First-principles data

Calculations on rhombohedral KDyS2 [R-3m, rhombohedral] with HSE06 (remark: 4f levels left out) yield a calculated band gap of 3.25 eV.